optB88-vdW//rev-vdW-DF2 run on PF2* dissociation to PF* + F* at the (0001) surface of ruthenium (remark: not checked against measurements) finished: reaction energy with each species adsorbed separately = -0.19 eV
rev-vdW-DF2 run on clean Mo(110) single-crystal surface, ordered monolayer of the thiol C6H5F9S (R-SH → RS* + ½ H2, R = 1H,1H,2H,2H-perfluorohexyl), 3.58 molecules/nm², 1 per cell finished: number of tail bonds in the gauche conformation = 0 per cell, mean count of surface attachment bonds = 3 per molecule, average S–Mo bond length (molecule–surface) = 2.43 angstrom
LAK on r²SCAN geometries run on low-density a-InGaZnO4 model with ρ = 4.75 g·cm⁻³, In atom (neighbours O at 2.08, 2.13 and 2.15 Å; H at 2.19 Å; nearest metal Zn at 3.00 Å; 1.81 Å from the defect) with the most spin in its sphere at an O vacancy holding one H (charge 0; as H on metal; the missing O was bonded to 1 In, 1 Ga and 1 Zn; nearest metals In at 1.8 Å, Zn at 2.0 Å, Ga at 2.3 Å, In at 3.7 Å and Zn at 4.1 Å) (remark: a learned potential made the glass; this form is never the stable one in HSE06) finished: s-orbital spin population in the atom's PAW sphere = 0.145 electrons, p-projected spin density integrated over the atomic PAW sphere = 0.073 electrons, d-orbital spin population in the atom's PAW sphere = -0.003 electrons
r²SCAN ΔSCF on r²SCAN+rVV10 geometries run on silanol-terminated SiO2 (α-cristobalite, (101) face) with 4.9 single ≡Si–OH sites per nm², Mo atom (in Cl4Mo; bonded to 4 Cl, and to O of the surface) of the adsorbed product of the step O-H* + MoCl5 → O-MoCl4* + HCl, coverage 0.61 × 10¹⁴ cm⁻² (remark: not checked against measurements; the product may have lower forms; about the mean of a spin-split line; functionals disagree widely; less sure for a transition metal in a compound) finished: initial-state part of the Mo 3d5/2 shift (relative to Mo bonded to 6 C in gaseous hexacarbonylmolybdenum) = 4.30 eV
transition-state theory on r²SCAN+rVV10 run on Si(100)-(2×1), with one OH and one H on each dimer, and every OH on the same side of the row, aniline adsorbed, 1.18 nm² cell (remark: not checked against measurements) finished: Arrhenius activation energy for molecular desorption (250 °C) = 0.66 eV, log10 of the pre-exponential factor for molecular desorption in s⁻¹ at 250 °C = 17.8, decadic logarithm of the molecular desorption rate constant in s⁻¹ at 150 °C = 9.9, decadic logarithm of the molecular desorption rate constant in s⁻¹ at 250 °C = 11.4, decadic logarithm of the molecular desorption rate constant in s⁻¹ at 350 °C = 12.4, decadic logarithm of the molecular desorption rate constant in s⁻¹ at 450 °C = 13.1
HSE06 on r²SCAN+rVV10 geometries run on unsupported 3-cation-layer (111) slab cleaved from ferroelectric o-HfO2 (Pca21), clean slab with relaxed in-plane lattice vectors, areas from the initial (as-cut) cell, polar axis along [001] (remark: not checked against measurements; includes the effect of the field from its faces' net charge) finished: slab energy in excess of the bulk crystal divided by the total area of both surfaces = 1.221 J m⁻², ΔE vs. bulk monoclinic (P21/c) = 642.9 meV per cation